Calculations on the Ti₄Ni₂P₃ (0 1 0) surface [No. 38] (21.4 Å film) with optPBE-vdW yield a D(E) averaged from about 0.2 eV below to about 0.2 eV above EF of 0.626 states/eV per atom.
With DFT-LDA, we obtain for a substitutional Ca impurity at the Mg site (Ca(Mg)) (4-fold site) in Mg₆YAg₄ [No. 187] (1 in 18) (remark: doubtful: it includes the strain energy of another functional's geometry) a substitution energy E_sub of 0.20 eV.
Calculations on a neutral missing Cr atom (V(Cr)) in CsCrTe₂ [No. 160] (28-atom cell) with DFT-LDA (remark: doubtful: the moment doesn't fit the electron count, so bands are partly filled on this k-mesh) yield a net μ_spin per cell of 15.4 μ_B and a largest local spin magnetic moment μ_spin of 3.255 μ_B.
With GGA-PBEsol, we obtain for SrLaAgZn [No. 6] a calculated band gap of 0.00 eV.
Calculations on Al substituting for Sn (next to 3 S and 3 Se) in Hf2Sn2S5Se3 [P3m1] (1 in 6) with r²SCAN (remark: doubtful: it includes the strain energy of another functional's geometry) yield a substitution energy E_sub of -0.63 eV.
Calculations on ZrAl3 [C2/m] with r²SCAN yield a D(E) averaged from about 0.4 eV below to about 0.4 eV above EF of 0.244 states/eV per atom.
Calculations on a substitutional P impurity at the Ni site (P(Ni)) in CdI2-type NiO₂ (1 in 9) with r2SCAN+rVV10 yield a substitution energy E_sub of -3.84 eV.
With r²SCAN, we obtain for MnRuCoGa [No. 216] a mean atomic volume of 12.5 Å³ per atom.